Computed values

η-AuSn4 [Ccce] (+1.5% shear strain between [010] and [001]) was studied in DFT (PBEsol) (remark: doubtful), where its strain energy equals 0.073 meV atom⁻¹. Within BLYP, PtF4 [I41md] (+1.5% uniaxial strain along [110], other dimensions held) is found to have a strain energy of 0.666 meV atom⁻¹ and an applied uniaxial stress (σ > 0 for tension) of 1.091 GPa. Within PET-MAD-S 1.6 (machine-learned potential), monoclinic Bi2AlS4I [C2/m] (-1% biaxial strain in the (001) plane) is found to have a strain energy of 1.346 meV atom⁻¹ and a half-trace of the in-plane stress tensor (compression negative) of -0.830 GPa. Within rev-vdW-DF2, trigonal Sn4GeS4Se6 [P3m1] (+3.6% uniaxial strain along [0001]) is found to have a strain energy of 1.903 meV atom⁻¹ and an applied uniaxial stress (σ > 0 for tension) of 0.750 GPa. Ti5Al2C3 [R-3m] (+2% biaxial strain in the (11-20) plane) was studied in SevenNet-l3i5 (machine-learned potential), where its strain energy equals 9.445 meV atom⁻¹ and its half-trace of the in-plane stress tensor (compression negative) equals 5.562 GPa. cubic Laves phase ErAl2 (+2.4% biaxial strain in the (001) plane) was studied in SevenNet-0 (machine-learned potential), where its strain energy equals 8.276 meV atom⁻¹ and its half-trace of the in-plane stress tensor (compression negative) equals 2.738 GPa. trigonal SnSiO4 [P312] (+1.5% biaxial strain in the (0001) plane) was studied in DFT (PBEsol), where its strain energy equals 3.661 meV atom⁻¹ and its half-trace of the in-plane stress tensor (compression negative) equals 2.167 GPa. monoclinic MgZnSSe [Pm] (-0.8% biaxial strain in the (001) plane) was studied in DFT (r2SCAN), where its strain energy equals 0.995 meV atom⁻¹ and its half-trace of the in-plane stress tensor (compression negative) equals -0.898 GPa. Within PET-MAD-S 1.6 (machine-learned potential), trigonal Hg5ZnSe5Te [P3] (+1% biaxial strain in the (0001) plane) is found to have a strain energy of 1.487 meV atom⁻¹ and a half-trace of the in-plane stress tensor (compression negative) of 0.806 GPa. chalcopyrite-type ZnSiP2 (+1.6% biaxial strain in the (001) plane, other dimensions held) was studied in PET-OMat-S+D3(BJ) (machine-learned potential), where its strain energy equals 6.019 meV atom⁻¹ and its half-trace of the in-plane stress tensor (compression negative) equals 3.100 GPa. Within PET-OMat-S (machine-learned potential), tetragonal Cu3SbTe4 [I-42m] (+1% biaxial strain in the (001) plane) is found to have a strain energy of 0.742 meV atom⁻¹ and a half-trace of the in-plane stress tensor (compression negative) of 0.394 GPa. Within PET-OMat-S+D3(BJ) (machine-learned potential), double perovskite LiLa2RuO6 (+2% uniaxial strain along [100], other dimensions held) is found to have a strain energy of 2.867 meV atom⁻¹ and an applied uniaxial stress (σ > 0 for tension) of 3.688 GPa. Within DFT (PBEsol), trigonal SrCuO6I [P-31c] (-1% biaxial strain in the (0001) plane) is found to have a strain energy of 2.014 meV atom⁻¹ and a half-trace of the in-plane stress tensor (compression negative) of -2.282 GPa. Within DFT (r2SCAN), Ag3InSnBi [R3] (+1.5% shear strain between [0001] and [1-100]) (remark: doubtful: the cells may differ in a second way, such as a distortion that only some of them made, so their differences needn't come from the stated change) is found to have a strain energy of -0.529 meV atom⁻¹ and a stress in shear of -0.090 GPa. monoclinic LaYTa2O8 [C2] (-1% biaxial strain in the (001) plane) was studied in MACE-MPA-0 (machine-learned potential), where its strain energy equals 1.622 meV atom⁻¹ and its half-trace of the in-plane stress tensor (compression negative) equals -2.016 GPa. Within SevenNet-l3i5 (machine-learned potential), tetragonal PdNiSn4 [P4/mmm] (+1.5% uniaxial strain along [001]) is found to have a strain energy of 0.968 meV atom⁻¹ and an applied uniaxial stress (σ > 0 for tension) of 0.930 GPa. Within SevenNet-0 (machine-learned potential), tetragonal Co3Ni [I4/mmm] (-1% uniaxial strain along [110]) is found to have a strain energy of 0.535 meV atom⁻¹ and an applied uniaxial stress (σ > 0 for tension) of -1.719 GPa. Within DFT (PBEsol), cubic Tl2SnCl6 [Fm-3m] (+1.5% biaxial strain in the (001) plane) is found to have a strain energy of 0.722 meV atom⁻¹ and a half-trace of the in-plane stress tensor (compression negative) of 0.343 GPa. Within GFN1-xTB (tight binding), orthorhombic CoNiSi2 [Pmn21] (+5.4% shear strain between [010] and [001]) is found to have a strain energy of 9.207 meV atom⁻¹ and a stress in shear of 4.173 GPa. W2S2SeTe [P3m1] (-3% biaxial strain in the (0001) plane) was studied in rev-vdW-DF2, where its strain energy equals 29.23 meV atom⁻¹ and its half-trace of the in-plane stress tensor (compression negative) equals -8.035 GPa. Within vdW-DF-cx, anti-K2NiF4-type K4OBr2 (+1% uniaxial strain along [110]) is found to have a strain energy of 0.237 meV atom⁻¹ and an applied uniaxial stress (σ > 0 for tension) of 0.241 GPa. monoclinic NiPtAu2Ag4 [Pm] (+3% biaxial strain in the (001) plane, other dimensions held) was studied in EAM (force field), where its strain energy equals 23.12 meV atom⁻¹ and its half-trace of the in-plane stress tensor (compression negative) equals 6.946 GPa. Within MACE-MPA-0 (machine-learned potential), C49 ZrSi2 (+2.25% uniaxial strain along [100]) is found to have a strain energy of 6.081 meV atom⁻¹ and an applied uniaxial stress (σ > 0 for tension) of 5.149 GPa. chalcopyrite ZnGeAs2 (+1.6% uniaxial strain along [100]) was studied in MACE-MPA-0 (machine-learned potential), where its strain energy equals 0.941 meV atom⁻¹ and its applied uniaxial stress (σ > 0 for tension) equals 0.812 GPa. C2H6N10O2 [P-1] (+2% biaxial strain in the (001) plane, other dimensions held) was studied in r2SCAN+D3(BJ), where its strain energy equals 1.342 meV atom⁻¹ and its half-trace of the in-plane stress tensor (compression negative) equals 1.128 GPa. cristobalite-type GeO2 [P41212] (+2% uniaxial strain along [100]) was studied in DFT (r2SCAN), where its strain energy equals 0.483 meV atom⁻¹ and its applied uniaxial stress (σ > 0 for tension) equals 0.905 GPa. Within PET-MAD-S 1.6 (machine-learned potential), Ta6FeAlGa [P-6] (+0.5% uniaxial strain along [0001]) is found to have a strain energy of 0.078 meV atom⁻¹ and an applied uniaxial stress (σ > 0 for tension) of 0.445 GPa. Within DFT (PBEsol), ZrIrGa5 [P4/mmm] (-1% biaxial strain in the (001) plane) (remark: doubtful) is found to have a strain energy of 2.051 meV atom⁻¹. Within rigid-ion Morse (force field), cubic SrTiO3 [Pm-3m] (+1.2% biaxial strain in the (111) plane) is found to have a strain energy of 3.988 meV atom⁻¹ and a half-trace of the in-plane stress tensor (compression negative) of 4.319 GPa. Within DFT (r2SCAN), trigonal Sc9Al3O2 [P-3m1] (-3.6% uniaxial strain along [11-20], other dimensions held) is found to have a strain energy of 14.13 meV atom⁻¹ and an applied uniaxial stress (σ > 0 for tension) of -7.071 GPa. wolframite InTaO4 [P2/c] (-3% uniaxial strain along [100], other dimensions held) was studied in PET-OMat-S (machine-learned potential), where its strain energy equals 8.427 meV atom⁻¹ and its applied uniaxial stress (σ > 0 for tension) equals -7.313 GPa. Within DFT (PBEsol), MgPbSnTe3 [P3m1] (-3% uniaxial strain along [0001]) is found to have a strain energy of 3.300 meV atom⁻¹ and an applied uniaxial stress (σ > 0 for tension) of -1.198 GPa.